Calculated properties

antifluorite Rh2As, DFT-r2SCAN optimised crystal structure
functional: HSE06
mean Fermi velocity vF: 9.97 ×10⁵ m/s

magnesia, strontium-for-magnesium substitution (Sr_Mg)
functional: r2SCAN with HSE06 band edges + a polaron self-interaction correction
remark: such peaks were too low in GaN
luminescence peak if a centre of charge +1 captures an electron radiatively: 5.13 eV

Cl_O in orthorhombic Hf0.5Zr0.5O2 between TiN(111) electrodes with 5.6 extra O per nm², (2 Hf, 1 Zr)-coordinated site in the orthorhombic Hf0.5Zr0.5O2 film, 7.3 Å off the outer plane of electrode atoms at interface no. 1, 6.3×10¹³ defects per cm²
functional: HSE06
remark: one site in one model; includes a false magnetism of the electrode; far spins add noise; not checked against measurements
E_form (EF = electrode Fermi level, μ referenced to molecular Cl2 and O2): 5.66 eV

homogeneous gas reaction MoO2I2 + NH3 → Mo(NH2O)(OH)I2 (addition route)
functional: r2SCAN-D4//ωB97X-D3(BJ)
remark: not checked against measurements; part of the path wasn't followed, so the barrier may be higher
enthalpy of the activated complex at 298 K relative to the separated-reactant asymptote (triplet route, elementary step 2 of 2): 306.2 kJ mol⁻¹

orthorhombic NbRh (Pmma, no. 51), relaxed using the r2SCAN functional, b the shortest axis and a the longest
functional: PBEsol + Boltzmann transport with a constant mean free path
remark: not checked against measurements
three-axis average of the transverse orbital MR at a field-mean free path product of 100 T nm: 2.2 %
three-axis average of the transverse orbital MR at a field-mean free path product of 1000 T nm: 47 %
relative resistivity change from orbital motion in a longitudinal magnetic field, averaged over three axes at Bℓ = 100 T nm: 0.65 %
relative resistivity change from orbital motion in a longitudinal magnetic field, averaged over three axes at Bℓ = 1000 T nm: 10 %

cubic ruthenium aluminide (Pm-3m, no. 221), suspended (110)-oriented film, 1.9 nm in thickness,, 9 atomic planes, ordered array of 7.9 F adatoms per nm² on the upper surface, at 300 K, current flow in the [1-10] direction
functional: r²SCAN
remark: not checked against measurements; for the clean film: magnetic here, unlike the bulk, perhaps spuriously; for the clean film: functionals differ widely on its moments
G_bal/G_bal,clean along the same crystal direction: 0.909

CH3CHCH* dissociation to CH3CCH* + H* over ε-TaN(10-11) with N termination
functional: optB88-vdW//rev-vdW-DF2
remark: the same calculation in rev-vdW-DF2 missed its lab check
intrinsic activation energy of the surface step, from the adsorbed reactant: 0.38 eV

otherwise H-terminated Si(001)-(2×1) with nonrebonded SB steps, reaction C2H2(g) → C2H2* (addition to dangling bonds; one C atom bonds to each site) at two neighbouring atoms of a step's edge (bare Si and bare Si), in-plane supercell area 4.73 nm²
functional: r2SCAN+rVV10
remark: not checked against measurements
energy change on going from the separated reactants to the product: -3.35 eV

In-Ga-Zn oxide (amorphous, 2:2:1 metal atomic ratio), In atom (bonded to 5 O at 2.03 to 2.34 Å), quenched structure 2, no defects
functional: r2SCAN with semicore states
remark: such values missed their lab check, which had only other elements; a learned potential made the glass
¹¹⁵In C_Q: -200 MHz

otherwise clean Si0.5Ge0.5(001)(2×1) of an unrelaxed epilayer lattice-locked to silicon, −2.0% biaxial strain, reaction BH* → B* + H* (decomposition of an adsorbed fragment; the group's H moves to a surface Si atom that is two bonds from its site) bridging the two atoms of one dimer (Si and Si), in-plane supercell area 2.36 nm²
functional: RPBE//r2SCAN+rVV10
remark: r2SCAN+rVV10 missed its lab check on barriers; one random arrangement of the alloy
reaction barrier: 1.62 eV
reverse barrier height Eb,rev: 0.96 eV

SiGe (F-43m) with Bi replacing 3.12% of the Ge atoms (7.3×10²⁰ cm⁻³), ordered alloy phase, periodic dopants in the neutral charge state, undoped r2SCAN lattice vectors, spin-orbit effects omitted
functional: r²SCAN
remark: not checked against measurements
εF − εc: 0.213 eV

gaseous GaHF⁺, singlet, cation of: fluorohydridogallium
functional: ωB97X-D3(BJ)
Hirshfeld charge on Ga: 1.11 e
Hirshfeld charge on H: 0.07 e
Hirshfeld charge on F: -0.17 e

bare (100) face of TiN, reaction [C2H5O]* + HfCl4 → Cl* + [C2H5O]HfCl3 at a full inhibitor layer of ethanol (bound by EtOH → C2H5O* + ½ H2; 6.7 per nm²), 1.78 nm² supercell, gas pressure 10 Pa
functional: transition-state theory on rev-vdW-DF2//r2SCAN+rVV10
remark: not checked against measurements; from a constrained structure, not a true saddle; the constraint may raise the top; with estimated vibrations
common logarithm of the forward reaction rate coefficient (per second, from the adsorbed state) at 250 °C: -5.7

Si–Rh pair (neutral atoms, isolated), lowest-energy state found, μ > 0 for Rh(δ+) polarity
functional: scalar-relativistic r2SCAN
permanent dipole moment (PDM) at R = 1.8 Å: 0.38 D
permanent dipole moment (PDM) at R = 2 Å: 0.60 D

aqueous conversion of [Ga(NH3)2(OH)(H2O)3]²⁺ (octahedral, singlet) to [Ga(NH3)2(OH)(H2O)2]²⁺ (trigonal bipyramidal, singlet), mass-balanced with liquid-phase water
functional: ωB97M-V/SMD//B3LYP-D4 with no outer waters
remark: not checked against measurements
ΔG° at 25 °C: 2.0 kJ mol⁻¹

an isolated pair of neutral Mo and Tc atoms, lowest electronic state found, spin-unrestricted
functional: scalar-relativistic r2SCAN
⟨S²⟩(R = 1.3 Å): 0.76
⟨S²⟩(R = 1.4 Å): 0.76
⟨S²⟩(R = 1.5 Å): 0.77
⟨S²⟩(R = 1.6 Å): 0.93
⟨S²⟩(R = 1.8 Å): 1.17
⟨S²⟩(R = 2 Å): 1.97

gallium(III) arsenide, gallium-site vacancy (V_Ga), charge -1, spin 1, about C3v symmetry, nucleus: Ga with 4 As at 2.45 to 2.46 Å, 4.86 Å from the atom with the most spin, mean of 3 alike
functional: DD-PBE0 on HSE06 geometries
remark: probably depends on the cell's size; the isotropic part lacks core polarization
A_iso(⁶⁹Ga): -6.07 MHz
axial hyperfine coupling constant b of ⁶⁹Ga (with A∥ = a + 2b): -0.14 MHz

gas-phase reaction of WF6 with (CH3)2NNH2 to form W(CH3N(CH3)NH)F5 by proton transfer and HF elimination
functional: PBE0-D3(BJ)//ωB97X-D3(BJ)
remark: the same calculation in ωB97M-V missed its lab check on activation energies
enthalpy of the singlet transition state relative to the separated reactants at 298 K: 59.5 kJ mol⁻¹

gaseous SiH2F2, name: difluorosilane
functional: B2GP-PLYP-D3(BJ)//ωB97X-D3(BJ)
remark: not checked against measurements; the ion is at best metastable
E(neutral) − E(anion) at the anion's equilibrium geometry: 1.50 eV

gaseous SiOFBr, name: bromofluorooxosilicon
functional: binary-encounter-Bethe (BEB) theory on Hartree-Fock orbitals with an ωB97M-V threshold
remark: not checked against measurements
σ_ion (total, electron impact, 12 eV): 0.0505 Å²
σ_ion (total, electron impact, 15 eV): 0.655 Å²
σ_ion (total, electron impact, 20 eV): 2.25 Å²
σ_ion (total, electron impact, 30 eV): 4.81 Å²
σ_ion (total, electron impact, 50 eV): 7.17 Å²
σ_ion (total, electron impact, 70 eV): 7.86 Å²

an extra Si atom in amorphous W36Si14N50, relaxed from the largest voids, mean over sites
functional: PBEsol on r2SCAN geometries
remark: the same calculation in r2SCAN missed its lab check; a learned potential made the glass; a lower path may be missing; other atoms move most in some hops; some hops don't start from their lowest state; single hops understate the barrier to diffusion
smallest single-jump activation barrier: 1.20 eV
solution energy at the transition state of the lowest-barrier hop (bulk Si reference): 0.95 eV

Al substituting for one Ir atom at a depth of 0.8 Å in Si-terminated IrSi(011), b < a < c setting
functional: RPBE on rescaled rev-vdW-DF2 geometries
remark: the same calculation in rev-vdW-DF2 missed its lab check on pure metals
Al_Ir defect formation energy with chemical potentials from solid Al and solid Ir: 0.22 eV

step in which adsorbed Rh(CH2CHCH2)2 and adsorbed O react to give adsorbed Rh(CH2CHCH2)(CH2CHCH) and adsorbed OH on Rh(211)
functional: harmonic transition-state theory on RPBE//rev-vdW-DF2
log10 k_fwd (s⁻¹ per site, unit coverages) at 200 °C: -0.4
log10 k_fwd (s⁻¹ per site, unit coverages) at 300 °C: 2.1
log10 k_fwd (s⁻¹ per site, unit coverages) at 400 °C: 3.8
log10 of the reverse reaction rate per site in s⁻¹ at unit coverages and 300 °C: -0.8

amorphous RuO2 film on Ru(0001) bearing 3.8 OH/nm² (model of the native oxide on Ru), reaction OH* + aniline → NHPh* + H2O, in-plane cell area 1.57 nm²
functional: rev-vdW-DF2//r2SCAN+rVV10
remark: not checked against measurements; its electronic state is in doubt; one patch of a glass that a learned potential made
reaction energy with the products still adsorbed, referenced to the separated reactants: -0.69 eV
E(separated products) − E(separated reactants): 0.13 eV
by-product desorption energy: 0.82 eV